First-principles data

formula, theory, remark, oxygen–oxygen distance in the transition structure (bond being broken) [Å], "imaginary frequency of the transition state (magnitude, rigid slab) [1/cm]", Bader charge on the adsorbate in the transition state (net) [e], ΔE_ZPE‡ for the forward reaction [eV]
O-O bond scission in adsorbed O2 to give 2 O* on Rh(100), rev-vdW-DF2, it probably has a faster way to split; the saddle is mainly another motion than the bond's breaking, 1.38, 91, -0.67, -0.01